Computed values

According to Stillinger-Weber (force field), Cd4Zn2Te5S (space group P1) has a volume per atom of 30.3 A^3/atom.
At the GGA-PBE level, neutral Al on the Sb site in AlSb (space group Cmc21) (Sb-rich chemical potentials, 32 atoms per supercell, biaxial ε∥ = -1% in (10-10)) shows an E_form of 2.75 eV.